Computed values

r2SCAN predicts that substitutional bromine on the carbon site (Br(C)) in 3C-SiC (charge +1) has a Br self-force constant (same in all directions) of 13.4 eV/Å².